DFT results

| Crystal | Symmetry | Theory | Result |
|---|---|---|---|
| PbHg₄S₂Se₃ | No. 44 | r2SCAN | formation energy from the elements -0.24 eV atom⁻¹ |
| Pd₈AgAu | No. 10 | HSE03 | calculated band gap Eg 0.00 eV |